Computed values

Formula, Symmetry, Method, Result
Ta4Ir, I4/m, DFT-r2SCAN, real part of the relative permittivity at 633 nm -5.1; Im(ε) at 633 nm 28
Sr4ZnGa, P-1, DFT-r2SCAN, magnetization M 0.00 μB per atom
monoclinic Cu2ZrTe2S, "C2/m, no. 12", r2SCAN shifted to the HSE06 gap, "calculated absorption onset energy minus bandgap 0.21 eV; direct absorption edge (α = 10 μm⁻¹) 1.81 eV; linear absorption coefficient (direct transitions, 589 nm) 18 per μm; limiting efficiency of a 0.5-micrometre-thick solar cell based on the direct absorption spectrum 22.3 %"
tetragonal Sr2Pt4CuSn3, "P-4m2, no. 115", DFT-r2SCAN, unscreened Drude plasma energy 4.65 eV; lowest of the three principal unscreened plasma energies 3.54 eV; lowest plasmon energy ħω_pl 12.23 eV; Q_LSP (−ε′/ε″) at 633 nm 0.58; solar energy absorption of an opaque layer 37 %; T_lum (film thickness 10 nm) 38 %